DFT results

When the neutral gallium self-interstitial (Ga_i) in ordered GaAs0.5Sb0.5 (#156) (36-atom simulation cell) is calculated with optB88-vdW, the density of states within about 0.4 eV of the Fermi level is 0.177 states/eV per atom. When a free-standing 2D crystal of Hf4S4TeSe3 is calculated with PBEsol, the mean distance to the nearest neighbour is 2.584 Å, the height between the outermost atoms is 3.290 Å, the lattice constant a is 7.355 Å, the mean distance from Se to its 3 nearest neighbours is 2.661 Å and the mean distance from Te to its 3 nearest neighbours is 2.876 Å. When a free-standing 2D crystal of WSeTe (#160) (thickness of 2 layers) is calculated with PBE+D3(BJ), the mean distance to the nearest neighbour is 2.605 Å, the height between the outermost atoms is 10.14 Å and the mean spacing of the layers is 6.626 Å. When AuCu3-type LaPb3 is calculated with PBE, the density is 10.24 g/cm³, the mean distance to the nearest neighbour is 3.520 Å, the lattice constant a is 4.978 Å and the mean distance from Pb to its 12 nearest neighbours is 3.520 Å. Experimentally, it has a = 4.89 Å (L1_2).